First-principles data

| compound | space group | method | ν_NQR of the highest-frequency ²⁰⁹Bi line [MHz] |
|---|---|---|---|
| Ca₂BiI | No. 166 | r2SCAN+rVV10 | 19.3 |